[HSE06+D3(BJ)] an O vacancy with added F near the interface of amorphous HfO2 on monolayer MoS2, 1.1 Å into the amorphous HfO2 from interface 1 (remark: one site in one model; the defect moves or rebonds away from this site; a lower structure may be missing; not checked against measurements): binding energy (positive if bound) relative to interstitial F 5.1 Å into the amorphous HfO2 (Fermi level at the VBM of monolayer MoS2) = 1.93 eV, binding energy (positive if bound) relative to interstitial F 5.1 Å into the amorphous HfO2 (Fermi level at mid-gap of monolayer MoS2) = 1.93 eV, binding energy (positive if bound) relative to interstitial F 5.1 Å into the amorphous HfO2 (Fermi level at the CBM of monolayer MoS2) = 1.93 eV